Simulation summary

## aluminum nitride, N vacancy (V_N), charge 0, spin 1/2, about Cs symmetry, nucleus: Al with 3 N at 1.88 to 1.90 Å, with the most spin
r²SCAN on HSE06 geometries results
²⁷Al quadrupolar coupling constant: 8.03 MHz
integrated spin magnetization in the atom's Voronoi volume: 0.173 electrons

## α-aluminium oxide, Ge replacing Al (Ge_Al), charge -2, spin 1/2, about C3 symmetry, nucleus: Al with 6 O at 1.84 to 2.00 Å, 4.52 Å from the atom with the most spin, mean of 3 alike
DD-PBE0 on HSE06 geometries results
remark: this charge is never the stable one
²⁷Al quadrupolar coupling constant: 2.49 MHz
integrated spin magnetization in the atom's Voronoi volume: 0.002 electrons